Computed values

According to DFT (r2SCAN), strontium pyroarsenate (C2/m) has an incompressibility of 74 GPa.

According to r2SCAN+rVV10, Sc2CBi (P63/mmc) has a shear modulus of 57 GPa and an elastic modulus (E) of 144 GPa.

At the r2SCAN+rVV10 level, the (110) GaGe₂NaO₆ pyroxene surface shows a surface energy of 0.90 J m⁻².

At the G0W0 with the Bethe-Salpeter equation (from r2SCAN) level, barium magnesium oxide (BaMg₂O₃) (Cmc2₁) shows an energy of the lowest-lying direct excitonic state at the G₀W₀+BSE level of 5.52 eV.

According to r2SCAN, against HSE06's band edges, Fe on Ti's site in brookite TiO2 (Pbca) has a donor ionisation energy (EC − ED) of 2.46 eV, an acceptor CTL w.r.t. VBM of 1.48 eV and a depth of the deepest CTL from the closest band edge of 1.48 eV.

At the DFT (r2SCAN) level, molybdenum osmium silicide (Mo₁₁OsSi₂₄) (P1) shows a magnetic moment of 0.00 μ_B/atom.

At the DFT (r2SCAN) level, MgGaAlO4 (Imma) shows a ΔHf of -2.82 eV atom⁻¹.

At the DFT (r2SCAN) level, Ta3C (R-3m) shows an incompressibility of 244 GPa.

According to hybrid DFT (HSE06), BiGe₃LiTe₅ (R3m) has a calculated VBM–CBM gap of 1.13 eV.

At the DFT (r2SCAN) level, Ag₂GeHgS₄ (Pna2₁) shows a ΔHf of -0.30 eV atom⁻¹.

According to DFT (r2SCAN), AgSSb (Pnma) has a mass per unit volume of 5.34 g/cm^3, a decomposition energy (negative if stable) of 39 meV atom⁻¹ and a cohesive energy of the solid of 2.93 eV atom⁻¹.

At the DFT (r2SCAN) level, hafnium zirconium nitride (HfZr₄N₅) (R3̄m) shows an incompressibility of 258 GPa.

According to r2SCANh, Cu18Sc17RhO36 (P-3m1) has a calculated VBM–CBM gap of 2.99 eV.

At the DFT (r2SCAN) level, magnesium nickel carbide (Mg₂Ni₄C) (I4₁/amd) shows a shear modulus of 70 GPa and an elastic modulus (E) of 181 GPa.

At the DFT (r2SCAN) level, the Ta-Mo-Ir compound Ta₄Mo₃Ir (Im3̄m) shows a magnetic moment of 0.00 μ_B/atom.

According to hybrid DFT (HSE06), CuGe₂P₃ (Cc) has a calculated Eg^dir of 1.09 eV. Experimentally, CuGe2P3 (E1, F-43m) has an optical gap of 0.9 eV (powder, 300 K, diffuse reflection).

At the r2SCAN+rVV10 level, PbCu2S2 (Pnma) shows a cell volume per atom of 17.9 Å³ per atom.

At the DD-r2SCANH with spin-orbit coupling level, BCu₂InS₄ (I4̄) shows a calculated VBM–CBM gap of 2.50 eV.

At the DFT (r2SCAN) level, a dilute Si dopant in CGaTi₂ MAX phase shows a solution energy of Si on the C site of 1.78 eV, a ΔH_sol(Si on C site) at saturation of 3.08 eV and a change in supercell volume on replacing one carbon atom with silicon of 12.3 Å³.

According to band alignment (HSE06, as a correction to r2SCAN+rVV10), the (112̄0) calcium orthotellurate surface (R3̄) (remark: from the mean of two faces 0.8 eV apart; about 1.5 eV more on a face of like energy) has a ΔEc relative to CdTe (HSE06, most stable surface) of 2.86 eV.

According to DFT (r2SCAN), the (110) surface of ReAlGe (I4mm) has a workfunction of 4.36 eV.

According to r2SCAN+U, CaNi7Ge12O32 (Cm) (remark: the magnetic order is undecided) has a magnetic moment of 0.04 μ_B/atom.

According to DFT (r2SCAN), the (211) facet of yttrium platinum silicide (YPt₂Si) (Pnma) has an OOH adsorption energy (r2SCAN) of 1.39 eV.

At the DFT (r2SCAN) level, magnesium zirconium carbide (Mg₃Zr₅C) (P6₃/mcm) shows a ΔHf of -0.09 eV atom⁻¹.

At the DFT (r2SCAN) level, LiMg3Pt4 (P4/mmm) shows a mass per unit volume of 11.98 g/cm^3, a decomposition energy (negative if stable) of 16 meV atom⁻¹, a cohesive energy of the solid of 4.51 eV atom⁻¹ and a density of states at the Fermi level of 0.25 per eV per atom.

At the r2SCAN+rVV10 level, PtSnTe (Pca21) shows a shear modulus of 62 GPa and an elastic modulus (E) of 157 GPa.

According to hybrid DFT (HSE06), silver copper sulfide (Ag₃CuS₂) (I4₁/a) has a ΔHf of -0.18 eV atom⁻¹.

At the DFT (r2SCAN) level, Sr5In3 (I4/mcm) shows an incompressibility of 24 GPa.

According to DFT (r2SCAN), Mg₇NbO₁₆ (R3) has a ΔHf of -1.92 eV atom⁻¹.

At the r2SCAN+rVV10 level, As₇Bi₂₄S₄₈Tc (P1) shows a cell volume per atom of 25.1 Å³ per atom.

According to r2SCAN+rVV10, GeNbTe₆ (C2/m) has an E_exf of 22.4 meV/Å².

At the DFT (r2SCAN) level, AgAlSTe (I2₁2₁2₁) shows a magnetic moment of 0.00 μ_B/atom.